Calculated properties

amorphous SiO₂ film surface with an areal OH density of 4.1/nm², reaction [C4H9O3P]H* + MoO2Cl2 → [C4H9O3P]MoO2Cl* + HCl at a full inhibitor layer of butylphosphonic acid (bound by BuPO3H2 + OH* → PC4H10O3* + H2O; 3.4 per nm²), A = 1.45 nm², P = 10 Pa by transition-state theory on optB88-vdW//r2SCAN+rVV10 (remark: not checked against measurements; one patch of a glass that a learned potential made; the slab has a lower form; with estimated vibrations) => Arrhenius parameter Ea for the rate constant from the adsorbed state at 400 °C 0.44 eV, log10(k/s⁻¹) from the adsorbed state at 400 °C 9.9, log10 of the reaction probability per impingement at T = 400 °C -1.4